With PBE0@PBE, we obtain for a nanosheet of ordered Bi2S0.5Se2.5 (remark: doubtful) a valence band maximum below the vacuum level of 6.60 eV.

Calculations on a nanosheet of gallium monotelluride with PBEsol yield a valence band maximum below the vacuum level of 5.01 eV.

With PBE0@PBE, we obtain for a nanosheet of ordered In0.5Ga0.5S (uniaxial strain of +1.5% in the sheet plane, transverse to the shortest primitive vector) (remark: doubtful) a valence band maximum below the vacuum level of 7.04 eV.

Calculations on a nanosheet of MoSeTe with PBEsol yield a valence band maximum below the vacuum level of 5.04 eV.

Calculations on a sheet of CrAlBr6 (on the lattice of CrFeBr6) with HSE06 yield a valence band maximum below the vacuum level of 7.71 eV.

With HSE06, we obtain for a nanosheet of hafnium(IV) selenide a valence band maximum below the vacuum level of 5.96 eV.

With PBEsol, we obtain for a nanosheet of ZrTiSn2S8 (biaxial strain ε_∥ = +3%) a valence band maximum below the vacuum level of 6.74 eV.

With PW91, we obtain for a nanosheet of ordered W0.5Mo0.5Se2 (biaxial strain ε_∥ = +2%) a valence band maximum below the vacuum level of 5.36 eV.

Calculations on a nanosheet of corrosive sublimate with PBEsol yield a valence band maximum below the vacuum level of 7.62 eV.

Calculations on a sheet of HfO2 with HSE06 yield a valence band maximum below the vacuum level of 9.06 eV.

Calculations on a nanosheet of gallium monoselenide (biaxial strain ε_∥ = +2.25%) with SCAN yield a valence band maximum below the vacuum level of 5.94 eV.

Calculations on a nanosheet of diantimony tritelluride with r²SCAN yield a valence band maximum below the vacuum level of 4.87 eV.

Calculations on a nanosheet of SnPtSe4 with SCAN yield a valence band maximum below the vacuum level of 5.71 eV.

With PBE, we obtain for a sheet of SnPbSSe (remark: doubtful) a valence band maximum below the vacuum level of 3.78 eV.

Calculations on a nanosheet of cobaltous chloride with PBE yield a valence band maximum below the vacuum level of 6.27 eV.

Calculations on a nanosheet of BiSbSe3 (uniaxially strained by +1% along a shortest lattice vector) with PBEsol yield a valence band maximum below the vacuum level of 5.63 eV.

Calculations on a nanosheet of boron nitride with PBEsol yield a valence band maximum below the vacuum level of 5.89 eV.

Calculations on a sheet of WMoTe4 with r²SCAN yield a valence band maximum below the vacuum level of 4.96 eV.

With PBEsol, we obtain for a nanosheet of ordered SnS0.5Se1.5 (remark: doubtful: the cells may differ in a second way, such as a distortion that only some of them made, so their differences needn't come from the stated change) a valence band maximum below the vacuum level of 6.12 eV.

Calculations on a nanosheet of ordered Sn0.5Ge0.5S2 with revPBE yield a valence band maximum below the vacuum level of 6.47 eV.

Calculations on a sheet of SnS2 (+0.8% uniaxial strain along a shortest lattice vector) with WC yield a valence band maximum below the vacuum level of 6.76 eV.

With HSE06, we obtain for a nanosheet of InScSTe2 (biaxial strain ε_∥ = -1%) (remark: doubtful) a valence band maximum below the vacuum level of 5.16 eV.

Calculations on a sheet of SnCdO2 with PBE (remark: doubtful) yield a valence band maximum below the vacuum level of 3.69 eV.

With PBE0@PBE, we obtain for a nanosheet of Sn3SO6 (in the Pb3SO6 lattice) a valence band maximum below the vacuum level of 6.74 eV.